Computed values

Q: What does PBEsol+DMFT give for GaPV2O8 (C2/m) (fixed AlGaV2O8 cell)?
A: The long-time d-shell moment in the paramagnet (maximum over sites) is 0.977 μB and the max. d-shell μ_inst is 1.559 μB.

Q: What does DD-PBE0 give for YAsO3 (R3m) (fixed InAsO3 cell)?
A: The calculated lowest direct band-gap energy E_dir is 6.791 eV.

Q: What does r2SCAN+rVV10 give for Rh2NiCu4 (I4/mmm)?
A: The electronic density of states near the Fermi level (within about 0.2 eV) is 0.944 states/eV per atom, the spin polarization near the Fermi level is -35.82 % and the largest atomic spin magnetic moment is 0.692 μB.

Q: What does optPBE-vdW give for HgB2C8N8 (P-3m1)?
A: The average electron effective mass is 1.50 mₑ.

Task: estimate the r2SCAN result for La4N3 (Pm-3m).
Answer: formation energy per atom -1.29 eV/atom

Q: What does LDA give for PbBr3 (C2/m)?
A: The calculated lowest direct band-gap energy E_dir is 1.850 eV.

Task: estimate the SevenNet-0 (machine-learned potential) result for AlCdSiN3 (P21) (+1.5% (100) biaxial strain).
Answer: lowest zone-center optical phonon frequency (negative if imaginary) 103.1 cm^-1

Task: estimate the GAM result for ordered CaMg2Te2.5S0.5 (C2/m).
Answer: formation energy per atom -0.63 eV/atom

Task: estimate the PET-OMAD-S+D3(BJ) (machine-learned potential) result for ordered BeHg2Te0.5Se2.5 (Cm) (-1.5% (001) biaxial strain).
Answer: E_strained − E_unstrained 3.646 meV/atom and mean in-plane stress σ∥ (positive = tensile) -1.655 GPa

Q: What does SevenNet-l3i5 (machine-learned potential) give for BaSrRuCdO6 (Cm)?
A: The highest zone-center phonon frequency of the computed cell is 671.5 cm^-1 and the energy relative to the composition-weighted average of Sr2RuCdO6 and Ba2RuCdO6 in their C2/m forms is 5.852 meV/atom.

Q: What does r2SCAN+D3(BJ) give for PdNb5 (Cmmm) (-1% (010) biaxial strain)?
A: The calculated band gap is 0.00 eV.

Q: What does PET-MAD-S 1.6 (machine-learned potential) give for AgInTe2O8 (C2/m) (+3% biaxial strain in the (001) plane, other dimensions held) (remark: doubtful: it relaxed to a cell whose proportions differ from the given one's by over 8%)?
A: The lowest zone-center optical phonon frequency (negative if imaginary) is 49.65 cm^-1.

Task: estimate the HSE06 result for CdZnTe2 (I-42d).
Answer: calculated lowest direct band-gap energy E_dir 1.808 eV

Q: What does r2SCAN give for Ga2GeTe4 (C2/m) (remark: doubtful: it includes the strain energy of another functional's geometry)?
A: The formation energy per atom is -0.15 eV/atom.

Task: estimate the r2SCAN+rVV10 result for mercuric telluride (HgTe) (P42/mnm) (+1.5% (001) biaxial strain).
Answer: E_strained − E_unstrained 2.423 meV/atom and mean in-plane stress σ∥ (positive = tensile) 0.710 GPa

Task: estimate the HSE06 result for TlPd5As (P4/mmm) (on the lattice of CdPd5As).
Answer: electronic density of states near the Fermi level (within about 0.2 eV) 0.131 states/eV per atom